Calculated properties

ωB97X-D3(BJ) run on gas-phase abstraction Ru(dmbd)(CO)3 + Cl → Ru(CH3C(CH2)C(CH2)CH2)(CO)3 + HCl, dmbd: 2,3-dimethylbutadiene finished: C-H distance (reacting bond in the first reactant) = 1.10 Å, C-H Mayer bond order (reacting bond in the first reactant) = 0.96, Hirshfeld charge on the Ru in the first reactant = 0.29 e, Hirshfeld charge on the C at the reaction site in the first reactant = -0.11 e
PBE0-D3(BJ) run on gaseous CHCNH2 finished: C-H distance = 1.06 Å, C-C distance = 1.20 Å, C-N distance = 1.34 Å, N-H distance = 1.01 Å
ωB97X-D3(BJ) run on transition state of the gas-phase oxidative addition Ru(dmbd)(CO)2 + CH4 → RuH(dmbd)(CH3)(CO)2, singlet path, step 1 of 2; dmbd: 2,3-dimethylbutadiene finished: C-H distance (bond that the reaction breaks) = 1.10 Å, C-H Mayer bond order (bond that the reaction breaks) = 0.98, Ru-C distance (bond that the reaction forms) = 3.73 Å, Ru-C Mayer bond order (bond that the reaction forms) = 0.03, Ru-H distance (bond that the reaction forms) = 2.81 Å, Ru-H Mayer bond order (bond that the reaction forms) = 0.04
ωB97X-D3(BJ) run on reactant complex of the gas-phase reaction Ru(C6H6)(chd) + Si(O)(OSiH3)3 → Ru(cyclo[CH2CHCHCHCHCH])(C6H6) + Si(OH)(OSiH3)3, doublet; second reactant: a molecular model of a non-bridging oxygen, which is an Si-O radical; surface modeled: silica; chd: 1,3-cyclohexadiene finished: C-H distance (bond that the reaction breaks) = 1.10 Å, C-H Mayer bond order (bond that the reaction breaks) = 0.94, O-H distance (bond that the reaction forms) = 3.74 Å, O-H Mayer bond order (bond that the reaction forms) = 0.00